Relaxed structures from a DFT study of Cu on Zn's site next to S on O's site in ZnO (P63mc)

They can include metastable forms and reference structures, such as a clean host or a free molecule. Learned potentials proposed many of the starting structures, and made any amorphous part.

A periodic cell (CuO149SZn149, charge +2, net moment 1 μB), relaxed in DD-r2SCAN (23.1% exact exchange):
300
Lattice="16.1289 0 0 -8.0644 13.968 0 0 0 15.5288" pbc="T T T"
Zn 0.004 1.709 0.012
Zn 1.571 4.467 0.026
Zn 11.308 4.644 0.011
Zn -1.546 4.416 0.119
Zn 3.433 7.602 0.085
Zn -3.561 7.674 0.142
Cu -0.157 8.234 0.569
O -0.001 1.831 1.976
O 3.211 1.867 1.952
O 6.444 1.87 1.958
O 9.68 1.869 1.961
O 12.908 1.856 1.959
O -1.613 4.618 2.042
O 1.587 4.656 1.96
O 4.82 4.659 1.961
O 8.061 4.661 1.959
O 11.3 4.656 1.974
O -3.208 7.444 1.986
O 3.187 7.442 1.962
O 6.431 7.438 1.951
O 9.691 7.437 1.952
O -4.818 10.22 1.955
O -1.588 10.24 1.96
O 1.583 10.241 1.966
O 4.814 10.221 1.953
O 8.062 10.22 1.957
O -6.452 13.011 1.959
O -3.237 13.04 1.956
O -0.002 13.045 1.955
O 3.231 13.036 1.957
O 6.447 13.012 1.961
O -0.02 7.526 2.239
Zn 1.621 0.901 2.588
Zn 4.832 0.942 2.577
Zn 8.061 0.947 2.578
Zn 11.287 0.933 2.582
Zn 14.505 0.902 2.591
Zn 0.012 3.669 2.644
Zn 3.222 3.716 2.593
Zn 6.447 3.73 2.581
Zn 9.669 3.727 2.587
Zn 12.875 3.691 2.632
Zn 1.607 6.488 2.638
Zn 4.838 6.504 2.608
Zn 8.058 6.52 2.584
Zn 11.27 6.495 2.632
Zn -3.206 9.338 2.635
Zn 3.205 9.328 2.616
Zn 6.443 9.304 2.581
Zn 9.679 9.304 2.583
Zn -4.838 12.095 2.587
Zn -1.62 12.142 2.583
Zn 1.615 12.139 2.583
Zn 4.833 12.092 2.586
Zn 8.062 12.085 2.583
Zn -1.632 6.468 2.665
Zn 0.004 9.469 2.828
O 4.836 0.935 4.541
O 8.063 0.936 4.544
O 11.287 0.932 4.546
O 6.447 3.732 4.546
O 8.061 6.522 4.547
O 6.445 9.304 4.545
O 9.679 9.304 4.547
O -4.835 12.094 4.549
O -1.616 12.109 4.545
O 1.611 12.109 4.546
O 4.831 12.094 4.549
O 8.063 12.093 4.548
O 1.615 0.917 4.551
O 14.51 0.917 4.554
O 0.002 3.71 4.591
O 3.22 3.725 4.551
O 9.676 3.731 4.551
O 12.895 3.716 4.586
O -1.625 6.508 4.616
O 1.611 6.511 4.593
O 4.828 6.522 4.558
O 11.292 6.52 4.577
O -3.22 9.31 4.579
O 3.216 9.31 4.565
O -0.002 9.348 4.722
Zn -0.001 1.83 5.181
Zn 12.901 1.845 5.185
Zn 3.223 1.857 5.169
Zn 6.449 1.867 5.163
Zn 9.676 1.866 5.168
Zn -1.619 4.632 5.208
Zn 1.617 4.641 5.202
Zn 4.836 4.653 5.177
Zn 8.06 4.658 5.172
Zn 11.281 4.651 5.197
Zn -0.004 7.439 5.219
Zn 6.45 7.447 5.18
Zn 9.667 7.449 5.188
Zn -3.236 7.452 5.221
Zn 3.227 7.452 5.202
Zn -4.852 10.241 5.187
Zn 4.845 10.238 5.182
Zn 8.061 10.232 5.169
Zn -1.655 10.285 5.246
Zn 1.655 10.282 5.243
Zn -6.453 13.022 5.17
Zn -3.233 13.047 5.169
Zn -0.002 13.047 5.171
Zn 3.229 13.043 5.172
Zn 6.449 13.02 5.171
O -0.001 1.843 7.143
O 3.223 1.858 7.133
O 6.45 1.867 7.13
O 9.68 1.867 7.136
O 12.905 1.856 7.147
O 4.839 4.659 7.141
O 8.065 4.659 7.139
O 6.451 7.447 7.146
O 4.841 10.239 7.147
O 8.063 10.234 7.137
O -6.453 13.025 7.135
O -3.23 13.042 7.134
O 0 13.044 7.137
O 3.229 13.043 7.137
O 6.45 13.025 7.137
O -1.614 4.649 7.171
O 1.616 4.646 7.161
O 11.289 4.659 7.159
O 9.675 7.449 7.152
O -3.232 7.455 7.181
O 0.001 7.451 7.191
O 3.233 7.455 7.162
O -4.845 10.24 7.15
O -1.636 10.265 7.191
O 1.637 10.264 7.189
Zn 0.002 3.701 7.75
Zn 0.001 9.342 7.735
Zn 1.618 0.918 7.752
Zn 4.84 0.936 7.751
Zn 8.064 0.943 7.75
Zn 11.287 0.935 7.761
Zn 14.512 0.916 7.759
Zn 3.238 3.712 7.757
Zn 6.454 3.725 7.753
Zn 9.672 3.724 7.762
Zn 12.894 3.712 7.765
Zn -1.622 6.51 7.77
Zn 1.629 6.508 7.758
Zn 4.846 6.514 7.769
Zn 8.062 6.516 7.766
Zn 11.279 6.515 7.779
Zn -3.241 9.319 7.79
Zn 3.24 9.313 7.789
Zn 6.454 9.31 7.764
Zn 9.671 9.311 7.768
Zn -4.838 12.107 7.757
Zn -1.615 12.138 7.777
Zn 1.615 12.136 7.776
Zn 4.836 12.105 7.758
Zn 8.063 12.097 7.753
O 1.619 0.919 9.72
O 4.842 0.939 9.719
O 8.067 0.948 9.719
O 11.293 0.941 9.73
O 14.51 0.919 9.727
O 0.002 3.698 9.718
O 3.24 3.713 9.724
O 6.456 3.73 9.723
O 9.681 3.732 9.732
O 12.899 3.719 9.735
O 1.638 6.502 9.733
O 4.843 6.517 9.743
O 8.066 6.519 9.737
O 6.451 9.31 9.735
O 9.677 9.31 9.739
O 0.002 9.367 9.703
O -4.837 12.105 9.727
O -1.613 12.134 9.741
O 1.617 12.134 9.739
O 4.836 12.102 9.729
O 8.063 12.096 9.723
O -1.616 6.515 9.754
O 11.289 6.518 9.753
O -3.228 9.319 9.76
O 3.228 9.311 9.759
Zn 0.022 7.494 10.2
Zn 0.001 1.833 10.33
Zn 3.226 1.851 10.337
Zn 6.452 1.868 10.334
Zn 9.679 1.869 10.34
Zn 12.908 1.857 10.348
Zn -1.605 4.626 10.306
Zn 1.616 4.622 10.301
Zn 4.845 4.648 10.338
Zn 8.067 4.653 10.341
Zn -3.237 7.458 10.331
Zn 3.241 7.451 10.344
Zn 6.457 7.451 10.345
Zn 4.847 10.249 10.349
Zn 8.062 10.241 10.347
Zn -1.614 10.273 10.333
Zn 1.619 10.274 10.334
Zn -6.456 13.028 10.335
Zn 6.453 13.027 10.338
Zn -3.235 13.052 10.338
Zn 0.003 13.063 10.344
Zn 3.237 13.052 10.344
Zn 11.292 4.649 10.351
Zn 9.673 7.451 10.35
Zn -4.85 10.253 10.35
O 0.048 7.539 12.165
O -0.001 1.823 12.3
O 3.218 1.858 12.31
O 6.451 1.875 12.307
O 9.685 1.879 12.312
O 12.919 1.877 12.324
O 1.602 4.622 12.283
O -1.584 4.654 12.294
O 4.834 4.654 12.315
O 8.071 4.655 12.315
O 11.313 4.659 12.33
O 3.211 7.443 12.349
O 6.447 7.445 12.323
O 9.689 7.445 12.329
O -3.197 7.453 12.34
O -4.841 10.241 12.327
O 4.836 10.238 12.326
O 8.062 10.229 12.322
O -1.62 10.277 12.313
O 1.625 10.283 12.312
O -6.457 13.019 12.307
O 6.452 13.02 12.311
O -3.237 13.054 12.309
O 0.003 13.066 12.315
O 3.24 13.06 12.314
Zn -1.539 6.55 12.671
Zn 1.579 6.5 12.724
Zn 1.617 0.91 12.917
Zn 4.841 0.946 12.918
Zn 14.513 0.909 12.924
Zn 8.068 0.961 12.924
Zn 11.296 0.952 12.922
Zn 0.004 3.669 12.912
Zn 3.226 3.714 12.906
Zn 6.456 3.729 12.923
Zn 9.687 3.734 12.929
Zn 12.929 3.734 12.929
Zn 4.841 6.508 12.91
Zn 8.066 6.513 12.911
Zn 11.302 6.516 12.912
Zn -3.218 9.335 12.902
Zn 3.214 9.327 12.902
Zn 6.449 9.308 12.927
Zn 9.675 9.31 12.929
Zn 0.006 9.354 12.877
Zn -4.838 12.114 12.914
Zn -1.614 12.149 12.907
Zn 1.619 12.149 12.915
Zn 4.835 12.108 12.919
Zn 8.062 12.095 12.925
O 1.008 6.244 14.704
O -0.016 9.541 14.847
O 1.639 0.887 14.892
O 14.492 0.886 14.899
O 4.837 0.974 14.89
O 8.067 0.98 14.896
O 11.293 0.967 14.895
O 0.005 3.54 14.888
O 3.212 3.739 14.889
O 6.444 3.747 14.898
O 12.943 3.747 14.918
O 9.697 3.751 14.904
S -0.613 6.474 14.901
O 4.799 6.513 14.898
O 8.05 6.505 14.889
O 11.303 6.519 14.903
O 3.191 9.332 14.897
O 6.431 9.293 14.906
O 9.685 9.295 14.91
O -3.221 9.355 14.9
O -4.831 12.119 14.89
O 4.822 12.103 14.895
O 8.061 12.079 14.901
O -1.631 12.209 14.885
O 1.623 12.187 14.893
Zn 3.219 1.858 15.511
Zn 6.451 1.886 15.517
Zn 9.682 1.887 15.52
Zn 12.908 1.851 15.519
Zn 4.832 4.641 15.526
Zn 8.067 4.644 15.52
Zn 6.461 7.433 15.514
Zn 9.628 7.433 15.515
Zn 8.054 10.222 15.518
Zn -4.882 10.298 15.518
Zn 4.85 10.27 15.515
Zn -1.682 10.405 15.509
Zn 1.651 10.371 15.518
Zn -6.458 13.007 15.52
Zn 6.446 13 15.522
Zn -3.255 13.1 15.516
Zn 0.002 13.098 15.512
Zn 3.246 13.086 15.516

A periodic cell (CuO149SZn149, charge +1, net moment 2 μB), relaxed in DD-r2SCAN (23.1% exact exchange):
300
Lattice="16.1289 0 0 -8.0644 13.968 0 0 0 15.5288" pbc="T T T"
Zn 9.685 1.867 0.002
Zn -1.609 4.659 -0.001
Zn -3.228 13.036 -0.001
O 8.038 4.677 1.949
O 3.231 13.004 1.949
O 0.006 1.862 1.966
O 3.23 1.864 1.968
O 6.451 1.872 1.967
O 9.699 1.875 2.009
O 12.92 1.864 1.961
O -1.619 4.653 1.971
O 1.606 4.654 1.962
O 4.829 4.658 1.967
O 11.3 4.671 1.961
O -0.005 7.445 1.962
O 3.218 7.446 1.962
O -3.223 7.455 1.966
O 6.441 7.453 1.962
O 9.675 7.455 1.966
O -4.837 10.248 1.965
O -1.609 10.247 1.968
O 1.61 10.235 1.967
O 4.836 10.233 1.962
O 8.066 10.244 1.964
O -6.447 13.037 1.965
O -3.22 13.041 1.97
O 0.008 13.033 1.967
O 6.454 13.033 1.966
Zn 8.051 0.924 2.502
Zn 11.337 0.888 2.494
Zn 9.663 3.788 2.494
Zn 1.618 0.93 2.577
Zn 4.836 0.933 2.58
Zn 14.534 0.924 2.577
Zn -0.002 3.724 2.581
Zn 3.217 3.727 2.581
Zn 6.438 3.737 2.581
Zn 12.902 3.725 2.581
Zn -1.615 6.517 2.581
Zn 1.607 6.516 2.579
Zn 4.83 6.522 2.58
Zn 8.055 6.54 2.577
Zn 11.292 6.538 2.577
Zn -3.225 9.318 2.577
Zn -0.003 9.303 2.581
Zn 3.224 9.304 2.58
Zn 6.454 9.314 2.575
Zn 9.679 9.319 2.581
Zn -4.835 12.108 2.582
Zn -1.614 12.103 2.58
Zn 1.616 12.088 2.581
Zn 4.853 12.087 2.577
Zn 8.071 12.104 2.581
O 1.622 0.93 4.548
O 11.285 0.866 4.503
O 8.141 0.976 4.517
O 9.618 3.753 4.503
O 1.603 6.513 4.549
O 8.06 6.537 4.549
O -3.223 9.321 4.548
O 6.457 9.316 4.545
O 4.852 12.093 4.549
O 4.871 0.938 4.554
O 14.511 0.921 4.55
O -0.019 3.72 4.552
O 3.218 3.723 4.551
O 6.448 3.728 4.556
O 12.859 3.7 4.561
O -1.627 6.506 4.552
O 4.833 6.517 4.551
O 11.279 6.52 4.55
O -0.006 9.307 4.551
O 3.221 9.308 4.551
O 9.683 9.32 4.552
O -4.826 12.113 4.554
O -1.592 12.131 4.554
O 1.614 12.102 4.556
O 8.074 12.107 4.552
Cu 9.759 1.91 4.77
Zn 12.916 1.843 5.177
Zn 0.007 1.857 5.161
Zn 3.235 1.861 5.16
Zn 6.464 1.881 5.177
Zn -1.634 4.645 5.167
Zn 1.599 4.651 5.166
Zn 4.822 4.659 5.172
Zn 8.019 4.698 5.187
Zn 11.28 4.677 5.177
Zn -0.012 7.441 5.166
Zn 3.214 7.444 5.167
Zn -3.228 7.459 5.161
Zn 6.437 7.46 5.164
Zn 9.672 7.465 5.173
Zn 1.607 10.228 5.172
Zn 4.84 10.227 5.164
Zn 8.067 10.245 5.167
Zn -4.835 10.25 5.168
Zn -1.61 10.253 5.16
Zn -6.444 13.038 5.168
Zn -3.219 13.041 5.174
Zn 0.022 13.039 5.177
Zn 3.239 12.977 5.187
Zn 6.462 13.025 5.173
S 9.69 1.87 7.01
O 0.023 1.868 7.13
O 3.208 1.87 7.129
O 6.383 1.863 7.141
O 12.979 1.851 7.14
O -1.624 4.65 7.137
O 1.605 4.656 7.135
O 4.832 4.656 7.141
O 11.318 4.728 7.14
O -0.004 7.443 7.135
O 3.215 7.444 7.136
O -3.21 7.467 7.13
O 6.426 7.466 7.133
O 9.674 7.464 7.145
O -4.837 10.247 7.139
O -1.615 10.225 7.129
O 1.609 10.238 7.141
O 4.84 10.213 7.133
O 8.064 10.243 7.139
O -6.448 13.038 7.139
O -3.23 13.035 7.146
O -0.034 12.978 7.141
O 6.462 13.028 7.145
O 8.016 4.735 7.151
O 3.269 12.956 7.151
Zn 7.843 0.804 7.841
Zn 11.524 0.783 7.84
Zn 1.616 0.928 7.761
Zn 4.779 0.924 7.771
Zn 14.585 0.916 7.772
Zn -0.005 3.727 7.753
Zn 3.215 3.729 7.755
Zn 6.439 3.73 7.771
Zn 12.896 3.721 7.763
Zn 9.666 4.002 7.84
Zn -1.614 6.513 7.753
Zn 1.606 6.515 7.755
Zn 4.826 6.519 7.756
Zn 8.036 6.593 7.778
Zn 11.311 6.587 7.772
Zn -3.227 9.317 7.761
Zn -0.002 9.301 7.755
Zn 3.22 9.302 7.756
Zn 6.456 9.315 7.764
Zn 9.679 9.329 7.762
Zn 4.889 12.044 7.778
Zn -4.844 12.103 7.763
Zn -1.65 12.058 7.771
Zn 1.611 12.093 7.771
Zn 8.079 12.1 7.762
O 1.614 0.93 9.73
O 4.836 0.931 9.738
O 14.52 0.928 9.738
O -0.005 3.722 9.724
O 3.222 3.723 9.726
O 6.452 3.723 9.739
O 12.894 3.72 9.732
O -1.619 6.516 9.724
O 1.608 6.516 9.726
O 4.837 6.519 9.727
O 8.062 6.527 9.743
O 11.289 6.524 9.738
O -3.227 9.314 9.73
O -0.004 9.31 9.726
O 3.225 9.311 9.727
O 6.454 9.314 9.732
O 9.679 9.316 9.731
O -4.837 12.107 9.731
O -1.615 12.104 9.738
O 1.611 12.108 9.739
O 4.844 12.1 9.743
O 8.068 12.105 9.731
O 8.044 0.92 9.768
O 11.311 0.916 9.766
O 9.674 3.751 9.766
Zn 9.679 1.864 10.345
Zn -1.613 4.657 10.343
Zn 1.608 4.655 10.343
Zn 4.828 4.659 10.345
Zn -0.004 7.446 10.343
Zn 3.22 7.447 10.344
Zn 1.61 10.233 10.345
Zn 0.008 1.865 10.354
Zn 3.219 1.866 10.355
Zn 6.43 1.872 10.384
Zn 12.926 1.871 10.38
Zn 8.041 4.673 10.382
Zn 11.308 4.672 10.38
Zn -3.22 7.455 10.354
Zn 6.44 7.455 10.355
Zn 9.677 7.459 10.357
Zn -4.838 10.246 10.352
Zn -1.614 10.237 10.355
Zn 4.837 10.231 10.355
Zn 8.066 10.244 10.352
Zn -6.45 13.037 10.352
Zn -3.229 13.035 10.357
Zn -0.003 13.013 10.384
Zn 3.229 13.008 10.382
Zn 6.46 13.032 10.357
O 0.002 1.863 12.321
O 3.226 1.863 12.322
O 6.452 1.863 12.345
O 9.679 1.864 12.319
O 12.905 1.862 12.341
O -1.615 4.656 12.313
O 1.609 4.655 12.313
O 4.834 4.657 12.315
O 8.061 4.658 12.343
O 11.291 4.658 12.341
O -0.003 7.448 12.314
O 3.222 7.448 12.314
O -3.225 7.451 12.321
O 6.447 7.45 12.322
O 9.677 7.454 12.324
O -4.837 10.245 12.32
O -1.612 10.244 12.322
O 1.611 10.239 12.315
O 4.836 10.239 12.322
O 8.064 10.243 12.32
O -6.45 13.038 12.32
O -3.225 13.038 12.325
O 0 13.037 12.345
O 3.226 13.033 12.343
O 6.455 13.036 12.324
Zn 1.614 0.931 12.939
Zn 4.831 0.928 12.945
Zn 11.289 0.931 12.948
Zn 14.525 0.927 12.942
Zn -0.001 3.727 12.935
Zn 3.22 3.727 12.935
Zn 6.439 3.731 12.944
Zn 9.676 3.725 12.948
Zn 12.91 3.73 12.945
Zn -1.612 6.517 12.935
Zn 1.609 6.517 12.93
Zn 4.832 6.519 12.935
Zn 8.062 6.531 12.939
Zn 11.291 6.53 12.942
Zn -3.226 9.314 12.939
Zn -0.001 9.307 12.935
Zn 3.223 9.307 12.935
Zn 6.452 9.313 12.938
Zn 9.678 9.318 12.939
Zn -4.84 12.106 12.939
Zn -1.619 12.101 12.945
Zn 1.612 12.092 12.944
Zn 4.848 12.098 12.939
Zn 8.069 12.104 12.939
Zn 8.068 0.934 12.952
O 1.615 0.931 14.909
O 4.837 0.931 14.914
O 8.072 0.936 14.932
O 11.291 0.929 14.927
O 14.523 0.927 14.911
O -0.004 3.724 14.906
O 3.222 3.725 14.906
O 6.442 3.729 14.912
O 9.676 3.727 14.927
O 12.906 3.727 14.913
O -1.616 6.516 14.906
O 1.609 6.517 14.901
O 4.835 6.519 14.904
O 8.063 6.53 14.907
O 11.29 6.528 14.911
O -3.225 9.315 14.909
O -0.002 9.309 14.906
O 3.224 9.309 14.904
O 6.453 9.313 14.906
O 9.679 9.317 14.907
O -4.836 12.107 14.908
O -1.614 12.106 14.914
O 1.611 12.096 14.912
O 4.848 12.099 14.907
O 8.069 12.105 14.907
Zn 0.006 1.864 15.523
Zn 3.224 1.865 15.524
Zn 6.442 1.869 15.515
Zn 12.919 1.865 15.511
Zn 1.609 4.657 15.52
Zn 4.827 4.661 15.525
Zn 8.049 4.671 15.502
Zn 11.3 4.669 15.511
Zn -0.002 7.447 15.52
Zn 3.22 7.447 15.52
Zn -3.222 7.455 15.523
Zn 6.444 7.453 15.521
Zn 9.676 7.459 15.523
Zn -4.838 10.246 15.523
Zn -1.612 10.241 15.524
Zn 1.611 10.231 15.525
Zn 4.838 10.235 15.521
Zn 8.065 10.244 15.522
Zn -6.449 13.037 15.523
Zn 0.001 13.026 15.515
Zn 3.231 13.016 15.502
Zn 6.458 13.032 15.523

A periodic cell (CuO149SZn149, net moment 1 μB), relaxed in DD-r2SCAN (23.1% exact exchange):
300
Lattice="16.1289 0 0 -8.0644 13.968 0 0 0 15.5288" pbc="T T T"
Zn -1.613 4.657 0.005
Zn 4.83 4.658 -0.001
Zn 9.675 7.456 -0.001
Zn 1.61 10.236 -0.001
Zn 8.064 10.244 -0.001
Zn 6.455 13.032 -0.001
O 6.439 1.877 1.931
O 12.92 1.864 1.945
O 8.031 4.678 1.929
O 11.299 4.671 1.945
O 0.006 13.02 1.931
O 3.228 12.998 1.929
O 0.004 1.861 1.967
O 3.227 1.863 1.964
O 9.696 1.874 1.976
O -1.623 4.651 1.974
O 1.604 4.653 1.965
O 4.828 4.658 1.966
O -0.007 7.444 1.965
O 3.218 7.445 1.965
O -3.225 7.454 1.967
O 6.44 7.452 1.965
O 9.673 7.453 1.968
O -4.839 10.247 1.967
O -1.612 10.245 1.964
O 1.608 10.233 1.966
O 4.835 10.233 1.965
O 8.064 10.244 1.968
O -6.449 13.036 1.967
O -3.22 13.04 1.965
O 6.451 13.032 1.968
Zn 8.043 0.919 2.517
Zn 11.325 0.887 2.496
Zn 9.656 3.778 2.496
Zn 1.618 0.93 2.581
Zn 4.845 0.937 2.583
Zn 14.523 0.927 2.582
Zn -0.007 3.722 2.585
Zn 3.218 3.724 2.583
Zn 6.443 3.726 2.581
Zn 12.89 3.718 2.584
Zn -1.619 6.515 2.585
Zn 1.606 6.515 2.582
Zn 4.831 6.518 2.585
Zn 8.054 6.528 2.583
Zn 11.29 6.528 2.582
Zn -3.225 9.317 2.581
Zn -0.005 9.306 2.583
Zn 3.221 9.307 2.585
Zn 6.451 9.312 2.581
Zn 9.678 9.316 2.585
Zn -4.832 12.11 2.584
Zn -1.605 12.109 2.583
Zn 1.609 12.098 2.581
Zn 4.841 12.093 2.583
Zn 8.068 12.105 2.585
O 11.343 0.838 4.469
O 8.054 0.926 4.452
O 9.622 3.817 4.469
O 6.454 9.314 4.549
O 1.618 0.931 4.55
O 4.847 0.938 4.55
O 14.523 0.922 4.551
O -0.02 3.722 4.555
O 3.212 3.726 4.553
O 6.44 3.727 4.552
O 12.86 3.7 4.561
O -1.626 6.504 4.555
O 1.602 6.513 4.552
O 4.829 6.516 4.555
O 8.053 6.539 4.551
O 11.285 6.53 4.551
O -3.224 9.317 4.55
O -0.006 9.3 4.553
O 3.218 9.305 4.555
O 9.68 9.319 4.555
O -4.831 12.111 4.554
O -1.603 12.11 4.55
O 1.609 12.095 4.552
O 4.851 12.086 4.551
O 8.071 12.106 4.555
Cu 9.847 1.96 4.789
Zn 12.9 1.83 5.176
Zn 0.004 1.858 5.165
Zn 3.234 1.862 5.163
Zn 6.497 1.852 5.154
Zn -1.643 4.639 5.17
Zn 1.597 4.651 5.169
Zn 4.827 4.651 5.172
Zn 8.027 4.68 5.185
Zn 11.261 4.67 5.176
Zn -0.012 7.439 5.169
Zn 3.213 7.443 5.17
Zn -3.228 7.456 5.165
Zn 6.436 7.455 5.167
Zn 9.67 7.456 5.17
Zn -4.834 10.249 5.167
Zn 1.602 10.236 5.172
Zn 4.836 10.228 5.167
Zn 8.064 10.244 5.168
Zn -1.609 10.251 5.163
Zn -6.445 13.039 5.167
Zn -3.213 13.045 5.164
Zn 3.227 12.993 5.185
Zn 6.453 13.028 5.17
Zn 0.014 13.082 5.154
S 9.722 1.888 7.02
O 12.993 1.849 7.144
O 0.028 1.868 7.135
O 3.208 1.871 7.134
O 6.384 1.863 7.133
O -1.623 4.651 7.141
O 1.605 4.657 7.14
O 4.832 4.657 7.143
O 11.324 4.741 7.144
O -0.003 7.443 7.14
O 3.216 7.444 7.141
O -3.207 7.472 7.135
O 6.427 7.468 7.137
O 9.675 7.47 7.146
O -4.837 10.247 7.14
O -1.615 10.224 7.134
O 1.61 10.237 7.143
O 4.842 10.213 7.137
O 8.064 10.244 7.141
O -6.448 13.037 7.14
O -3.232 13.033 7.14
O -0.034 12.979 7.133
O 6.467 13.025 7.146
O 8.021 4.739 7.154
O 3.276 12.958 7.154
Zn 7.895 0.834 7.806
Zn 11.5 0.806 7.846
Zn 1.62 0.927 7.762
Zn 4.793 0.926 7.757
Zn 14.585 0.915 7.771
Zn -0.007 3.727 7.753
Zn 3.218 3.729 7.753
Zn 6.451 3.722 7.755
Zn 12.886 3.716 7.753
Zn 9.673 3.969 7.846
Zn -1.615 6.512 7.753
Zn 1.607 6.515 7.758
Zn 4.829 6.517 7.755
Zn 8.04 6.587 7.774
Zn 11.31 6.587 7.771
Zn -3.226 9.321 7.762
Zn -0.001 9.304 7.753
Zn 3.22 9.305 7.755
Zn 6.456 9.315 7.765
Zn 9.68 9.329 7.762
Zn -4.841 12.105 7.758
Zn -1.641 12.069 7.757
Zn 1.61 12.107 7.755
Zn 4.886 12.051 7.774
Zn 8.08 12.1 7.762
O 1.616 0.928 9.732
O 4.833 0.931 9.731
O 14.531 0.927 9.741
O -0.002 3.723 9.727
O 3.22 3.725 9.726
O 6.45 3.728 9.731
O 12.899 3.723 9.731
O -1.616 6.518 9.727
O 1.609 6.517 9.73
O 4.836 6.521 9.728
O 8.06 6.536 9.743
O 11.294 6.535 9.741
O -3.227 9.317 9.732
O -0.003 9.308 9.726
O 3.226 9.309 9.728
O 6.456 9.315 9.735
O 9.679 9.319 9.733
O -4.838 12.106 9.73
O -1.616 12.101 9.731
O 1.614 12.104 9.731
O 4.851 12.094 9.743
O 8.071 12.104 9.733
O 8.042 0.919 9.762
O 11.331 0.907 9.792
O 9.677 3.773 9.792
Zn 3.223 1.866 10.349
Zn 9.685 1.867 10.305
Zn -1.612 4.657 10.34
Zn 1.609 4.656 10.345
Zn 4.831 4.658 10.338
Zn -0.003 7.447 10.345
Zn 3.221 7.447 10.346
Zn -1.611 10.24 10.349
Zn 1.611 10.236 10.338
Zn -3.226 13.037 10.345
Zn 0.012 1.866 10.354
Zn 6.436 1.871 10.361
Zn 12.933 1.872 10.377
Zn 8.039 4.678 10.375
Zn 11.313 4.678 10.377
Zn -3.217 7.459 10.354
Zn 6.44 7.456 10.355
Zn 9.678 7.46 10.355
Zn -4.837 10.247 10.352
Zn 4.838 10.231 10.355
Zn 8.066 10.245 10.354
Zn -6.448 13.037 10.352
Zn -0.001 13.02 10.361
Zn 3.231 13.005 10.375
Zn 6.46 13.033 10.355
O 0.005 1.864 12.323
O 3.225 1.865 12.318
O 6.448 1.864 12.327
O 9.681 1.865 12.294
O 12.914 1.865 12.341
O -1.61 4.658 12.312
O 1.61 4.656 12.316
O 4.83 4.659 12.309
O 8.057 4.664 12.339
O 11.297 4.665 12.341
O -0.002 7.448 12.316
O 3.222 7.448 12.316
O -3.222 7.454 12.323
O 6.445 7.452 12.323
O 9.678 7.457 12.323
O -4.837 10.245 12.322
O -1.612 10.242 12.318
O 1.611 10.235 12.309
O 4.837 10.237 12.323
O 8.064 10.244 12.324
O -6.449 13.038 12.322
O -3.227 13.036 12.314
O -0.001 13.033 12.327
O 3.229 13.027 12.339
O 6.458 13.034 12.323
Zn 1.616 0.931 12.94
Zn 4.834 0.928 12.933
Zn 8.072 0.936 12.921
Zn 11.287 0.932 12.924
Zn 14.527 0.926 12.941
Zn -0.001 3.727 12.938
Zn 3.222 3.727 12.935
Zn 6.438 3.73 12.93
Zn 9.677 3.722 12.924
Zn 12.912 3.73 12.942
Zn -1.612 6.517 12.938
Zn 1.61 6.517 12.934
Zn 4.833 6.518 12.936
Zn 8.062 6.532 12.937
Zn 11.291 6.531 12.941
Zn -3.224 9.315 12.94
Zn -0.001 9.308 12.935
Zn 3.222 9.308 12.936
Zn 6.452 9.313 12.942
Zn 9.679 9.318 12.942
Zn -4.837 12.107 12.939
Zn -1.618 12.104 12.933
Zn 1.61 12.092 12.93
Zn 4.849 12.098 12.937
Zn 8.07 12.105 12.942
O 1.615 0.931 14.909
O 4.833 0.928 14.899
O 8.07 0.935 14.899
O 11.29 0.928 14.904
O 14.525 0.925 14.909
O -0.004 3.724 14.908
O 3.221 3.725 14.905
O 6.438 3.731 14.894
O 9.674 3.727 14.904
O 12.907 3.728 14.907
O -1.616 6.516 14.908
O 1.609 6.516 14.905
O 4.834 6.519 14.906
O 8.062 6.533 14.904
O 11.289 6.53 14.909
O -3.226 9.314 14.909
O -0.003 9.308 14.905
O 3.223 9.308 14.906
O 6.452 9.313 14.91
O 9.679 9.317 14.91
O -4.837 12.107 14.908
O -1.619 12.103 14.899
O 1.611 12.091 14.894
O 4.85 12.097 14.904
O 8.069 12.105 14.91
Zn 0.004 1.863 15.526
Zn 3.227 1.863 15.525
Zn 6.446 1.867 15.496
Zn 9.681 1.865 15.517
Zn 12.912 1.862 15.503
Zn 1.609 4.655 15.524
Zn 8.05 4.666 15.49
Zn 11.294 4.664 15.503
Zn -0.003 7.447 15.524
Zn 3.221 7.447 15.525
Zn -3.224 7.454 15.526
Zn 6.444 7.451 15.525
Zn -4.837 10.246 15.527
Zn -1.612 10.245 15.525
Zn 4.836 10.237 15.525
Zn -6.449 13.037 15.527
Zn -3.225 13.038 15.526
Zn 0 13.03 15.496
Zn 3.226 13.02 15.49
